Computed values

When the gas-phase dissociation BH2(vinyl) → BH(vinyl) + H is calculated with r2SCAN-D4//ωB97X-D3(BJ) (remark: not checked against measurements), the D_0 is 4.06 eV.